Simulation summary

According to HSE06+D3(BJ), an S vacancy with added F near the interface of h-BN on monolayer MoS2 (1.5 Å into the monolayer MoS2 from interface 1) (remark: one site in one model; the defect moves or rebonds away from this site; includes a wider rearrangement of the stack; not checked against measurements) has a binding energy (positive if bound) relative to interstitial F 0.2 Å into the monolayer MoS2 (Fermi level at the VBM of monolayer MoS2) of 3.54 eV and a binding energy (positive if bound) relative to interstitial F 0.2 Å into the monolayer MoS2 (Fermi level at mid-gap of monolayer MoS2) of 2.98 eV.